Calculated properties

Task: estimate the HSE06 result for MgZn7Ge4O16 in P2.
Answer: theoretical lowest direct bandgap 3.85 eV

Q: What does r²SCAN give for Mn6Co13 in R-3?
A: The maximum local magnetic moment is 3.33 Bohr magnetons, the magnetisation μ0M is 2.33 T, the magnitude of the spin polarization at the Fermi level is 1 % and the energy gain of the FM state over the most stable alternative spin configuration is 66 meV per magnetic atom.